When the reaction [C4H9S]* + W(CO)6 → [C4H9S]W(CO)5* + CO at a full inhibitor layer of butanethiol (bound by BuSH → C4H9S* + ½ H2; 6.1 per nm²) on bare W(110) (1.48 nm² cell) is calculated with rev-vdW-DF2//r2SCAN+rVV10 (remark: not checked against measurements; a higher saddle may lie on the way; from a constrained structure, not a true saddle; the true top may be higher), the apparent barrier (transition state vs. separated reactants) is 3.32 eV and the activation barrier from the adsorbed state is 3.61 eV.
When the reaction [C4H9S]* + HfCp(OMe)3 → OMe* + [C4H9S]Hf(C5H5)(OMe)2 (HfCp(OMe)3 = (cyclopentadienyl)trimethoxohafnium) at a full inhibitor layer of butanethiol (bound by BuSH + OH* → C4H9S* + H2O; 3.3 per nm²) on amorphous HfO2 with 6.7 OH per nm² (1.19 nm² cell) is calculated with rev-vdW-DF2//r2SCAN+rVV10 (remark: not checked against measurements; from a constrained structure, not a true saddle; one patch of a glass that a learned potential made), the apparent barrier (transition state vs. separated reactants) is -0.16 eV and the activation barrier from the adsorbed state is 0.49 eV.